Calculated properties

Formula & Symmetry & Theory & Intensity reflection coefficient at 450 nm [%] & Intensity reflection coefficient at 550 nm [%] & Intensity reflection coefficient at 633 nm [%] & Intensity reflection coefficient at 650 nm [%] \\
\hline
Sc$_3$TaCo$_4$ & Pmmm & r2SCAN meta-GGA & 52 & 49 & 45 & 45 \\
TiNi4Zn & F-43m & r2SCAN meta-GGA & 61 & 60 & 57 & 59 \\
AgSn & P2$_1$/m & r2SCAN meta-GGA & 70 & 71 & 72 & 72 \\
Pt5Zn2Sn & Pbam & r2SCAN meta-GGA & 59 & 68 & 71 & 71 \\
Sr$_3$In$_2$Sn$_2$ & C2/m & r2SCAN meta-GGA & 45 & 47 & 44 & 43 \\
NiIn$_2$ & Fddd & r2SCAN meta-GGA & 60 & 54 & 50 & 49 \\
Ca2Al3Sn & R-3m & r2SCAN meta-GGA & 55 & 58 & 62 & 62 \\
Y$_8$PtIn$_2$ & C2/m & r2SCAN meta-GGA & 46 & 52 & 57 & 57 \\
TiAuZnAl & Pmmm & r2SCAN meta-GGA & 41 & 48 & 52 & 53 \\
CuAu$_5$Si & P4/mmm & r2SCAN meta-GGA & 53 & 70 & 79 & 79 \\
Pd$_9$Cu$_2$Sn & P4/mmm & r2SCAN meta-GGA & 59 & 64 & 68 & 69 \\
CoIr$_3$ & Imm2 & r2SCAN meta-GGA & 66 & 67 & 68 & 68 \\
NdZn$_3$ & Pnma & r2SCAN meta-GGA & 55 & 54 & 56 & 56 \\
Zr$_2$Co$_3$Ni & R$\bar{3}$m & r2SCAN meta-GGA & 57 & 59 & 62 & 62 \\
SrCa$_2$LaAu$_4$ & R$\bar{3}$m & r2SCAN meta-GGA & 16 & 66 & 68 & 68 \\
Sr2Cu6P5 & I4/mmm & r2SCAN meta-GGA & 41 & 43 & 39 & 38 \\
WPdPt$_6$ & P4/mmm & r2SCAN meta-GGA & 69 & 69 & 72 & 73 \\
perovskite-type Rh3DyB & - & r2SCAN meta-GGA & 63 & 53 & 54 & 54 \\
o-MoRuP & - & r2SCAN meta-GGA & 57 & 59 & 58 & 58 \\
Lu2Ni12P7 & P-6 & r2SCAN meta-GGA & 40 & 46 & 49 & 49 \\
Ba2SrAg2 & P4/mbm & r2SCAN meta-GGA & 47 & 51 & 64 & 65 \\
Ca2Pd3Ge2 & C2/m & r2SCAN meta-GGA & 42 & 47 & 54 & 55 \\
YNiZn$_3$ & P2$_1$/m & r2SCAN meta-GGA & 57 & 61 & 67 & 68 \\
CaIr$_2$Zn$_4$ & I4/mmm & r2SCAN meta-GGA & 36 & 48 & 55 & 56 \\